Crystal; Symmetry; System; Theory; Result; experiment
magnesium phosphide; No. 206; -; an independent-particle absorption spectrum (r²SCAN, shifted to HSE06's gap); "zero-frequency birefringence at the independent-particle level 0.000; polarization anisotropy of the absorption onset 0.00 eV; theoretical optical absorption edge minus bandgap 0.64 eV"; -
Co3ScO6; No. 12; -; r2SCAN; "ion-clamped dielectric constant 6.56; min. optical phonon freq. 201 cm-1; top of the phonon spectrum at Γ with the LO–TO correction applied 699 cm-1; maximum refractive index n over all polarization directions 2.71; largest principal Born effective charge of Sc 6.87 e"; -
FeNi2P2; No. 115; -; r2SCAN; net spin moment 0.00 μB/atom; -
PdGeSb; No. 198; -; r2SCAN; "ρ 8.01 g/cm3; E_coh per atom 3.68 eV/atom; N(EF) 0.544 per eV per atom"; -
CaPtGe; No. 109; -; PBEsol; room-temperature resistivity 84.0 micro-ohm cm; -
ordered Sr0.5Ca0.5TiO3; No. 26; gap: HSE06, wavelength: 589, thickness: 500; r²SCAN+rVV10 with independent particles and HSE06's gap, at 589 nm; "sub-direct-gap refractive index n(589 nm) 2.29; birefringence at 589 nm (if below the direct band gap) 0.023"; -
κ-Ga2O3; Pna21; -; r2SCAN; static k value 17.2; Ga2O3 (C2/m): static permittivity = 10 (approximate)
RuOs2Ir; No. 187; -; r2SCAN; volume per atom 13.9 A^3/atom; -
CaYRh4; No. 216; -; PBE; net spin moment 0.00 μB/atom; -
zinc-blende tin monosulfide; -; -; r²SCAN+rVV10; "ρ 3.74 g/cm3; energy above the convex hull of competing phases 445 meV/atom; E_coh per atom 3.35 eV/atom; N(EF) 0.07 per eV per atom"; "SnS (Pnma): cohesive energy = 682 kJ/mol (heats of formation); SnS (orthorhombic, Pnma): density = 5.08 g/cm³"
Si2HI; No. 156; -; r²SCAN+rVV10; "ρ 3.28 g/cm3; energy above the convex hull of competing phases 95 meV/atom; E_coh per atom 3.40 eV/atom"; -
CdAlCl4; P-1; -; r²SCAN+D4; ρ 2.83 g/cm3; -
NaCaAl4; No. 216; wavelength: 633, thickness: 10; PBEsol; a* minus b* in the CIE L*a*b* colour space 11; -
β-silver gallium oxide; -; -; r2SCAN; "mh* along the heaviest direction 10.49 m0; VB1–VB2 splitting at the VBM 0.11 eV; minimum interband spacing to the next-higher band over near-edge electron states 3.77 eV; minimum VB1–VB2 splitting over states near the VBM 0.00 eV"; -
Li2WO4·H2O; P21; -; r2SCAN; static k value 4.9; -
Bi2(OH)3F3; No. 174; -; r2SCAN; net spin moment 0.00 μB/atom; -